First-principles data

| Crystal | Symmetry | System | Method | Remark | Result |
|---|---|---|---|---|---|
| elpasolite-type K2LiFeF6 | - | F_i (q = 0) defect, 30-atom simulation cell, with respect to the elemental phases | r2SCAN+rVV10 | doubtful: it includes the strain energy of another functional's geometry | E_f 1.18 eV |
| Ta2NbW4 | Cm, #8 | Zr_Ta defect (8-fold site), substitution level 1/8 | hybrid DFT (HSE06) | doubtful: it includes the strain energy of another functional's geometry | ΔE_sub 1.04 eV |